Simulation summary

When a Sc5YS6(010) slab (space group C2/m) (5.5 Å thin film) is calculated with HSE06, the D(E) averaged from about 0.2 eV below to about 0.2 eV above EF is 0.332 states/eV per atom.

We ran LDA on neutral antisite Ni on the Fe sublattice in NiFe2Hf3 (space group P4/mmm) (24 atoms/cell) and found that its D(E) averaged from about 0.4 eV below to about 0.4 eV above EF is 0.849 states/eV per atom.

We ran HISS on a NiLa2S(001) slab (space group Cmcm) (4.1 Å thin film) and found that its calculated electronic band gap is 0.00 eV.

When a TlRuF6(11-20) slab (space group R-3m) (3.8 Å thin film) is calculated with LDA, the magnetic moment per atom is 0.38 Bohr magnetons per atom.

We ran SevenNet-l3i5 (machine-learned potential) on LaHS2 (space group P2_1/m) and found that its average volume per atom is 22.7 A^3/atom.

When a neutral missing P atom (next to 2 Al, 1 Ga and 1 In) in Al2GaInP4 (space group P222_1) (32 atoms/cell) is calculated with r²SCAN, the calculated widest gap in the density of states around EF is 0.831 eV and the calculated energy gap between occupied and unoccupied states is 0.000 eV.

We ran GGA-PBEsol on the (11-20) surface of InGaAlAs3 (space group P3m1) (8.2 Å film) and found that its conduction band minimum below the vacuum level is 4.07 eV.

We ran GGA-PBEsol on a neutral missing Al atom (site 1 of 2) in NbTaAl2O8 (space group Cm) (36 atoms/cell) and found that its M_tot per cell is 3 μ_B and its maximum site-projected spin moment is 0.447 μ_B.